Calculated properties

| Crystal | Space group | System | Functional | Energy of formation [eV per atom] | observed |
|---|---|---|---|---|---|
| TlAs2O6 | #162 | - | DFT (r2SCAN) | -1.24 | - |
| C14 TbMg2 | - | - | DFT (PBE) | -0.08 | - |
| La2Ce2Al3O10 | #139 | - | DFT (PBE) | -3.15 | - |
| Au8Be | P-3m1 | no spin | DFT (r2SCAN) | 0.05 | - |
| low-temperature phase MnBi | P63/mmc | - | r2SCAN+rVV10 | -0.05 | formation enthalpy = -4.7 kcal/mol (298 K) |
| NH3Br | #8 | - | r2SCAN+D4 | -0.34 | N2H5Br(HBr) (solid): formation enthalpy = -64.8 kcal/mol (298 K) |
| TiAl2Ge | #139 | - | DFT (r2SCAN) | -0.38 | - |
| BaI8 | #10 | - | DFT (PBE) | -0.57 | - |
| Mn5Ge3 | #193 | - | DFT (r2SCAN) | -0.19 | - |
| NaPd4P2 | #65 | - | DFT (PBEsol) | -0.54 | - |
| Ba2LaTaO6 | #148 | - | DFT (r2SCAN) | -3.38 | - |
| LaIr4Sn12 | #204 | - | DFT (r2SCAN) | -0.24 | - |
| (SCl3)(SO3Cl) | #156 | - | r2SCAN+D4 | -0.66 | - |
| NiMnTcO4 | #74 | - | r2SCAN+U | -1.70 | - |
| Hg2As2O3 | #199 | - | r2SCAN+rVV10 | -0.81 | - |
| RbCdP7 | #150 | - | DFT (r2SCAN) | -0.25 | - |